Calculated properties

| crystal | functional | remark | result |
|---|---|---|---|
| asymmetric tilt grain boundary in fcc Ir with tilt axis [111], θ = 56.4° and GB planes (-5 9 -4)/(-18 7 11) | LAK + Landauer transport | the same calculation in r2SCAN missed its lab check; may depend on the cell's size; may not be converged | specific resistance 0.649 fΩ m²; R̄ (incident from (-5 9 -4) grain) 56.0 %; R̄ (incident from (-18 7 11) grain) 56.2 %; conductance per area from the Landauer formula 0.8648 ×10¹⁵ S/m² |
| the Σ57 (227)[1-10] symmetric tilt grain boundary in bcc W | PBEsol + SOC + Landauer transport | the same calculation in r2SCAN missed its lab check | specific resistance 1.65 fΩ m²; average reflection probability R 57.1 %; conductance per area from the Landauer formula 0.3452 ×10¹⁵ S/m² |